Calculated properties

Sr$_2$Mg$_5$Ag$_5$ in Pmmm; anisotropic Eliashberg theory in r2SCAN; anisotropic Eliashberg Tc with the r2SCAN functional (incl. SOC correction, if any): 0.0 K
TaAu$_3$ in P4/nmm; r2SCAN; average volume per atom: 17.6 A^3/atom